| formula | symmetry | case | method | result | experimental value |
|---|---|---|---|---|---|
| Ge | P4_2/mnm | - | LDA | longitudinal sound speed in the polycrystalline material 4.767 km s⁻¹; polycrystalline shear wave velocity 2.741 km s⁻¹; Debye temperature from elastic wave velocities 309.2 K | Ge (Fd-3m): transverse speed of sound 3.26 km/s, Debye temperature 362 K; Ge (cubic, Fd-3m): longitudinal speed of sound 5.295 km/s (0 K) |
| TaV2W2Mo intermetallic | Amm2 | - | r²SCAN | V/N 15.3 Å³/atom | - |
| ZrNb3Ti4Ge4 | Amm2 | - | PBEsol | V/N 16.4 Å³/atom | - |
| Zn3CdSe3Te | R3m | on the lattice of MgZn3Se3Te | evGW0@r2SCAN | calculated band gap 1.91 eV | - |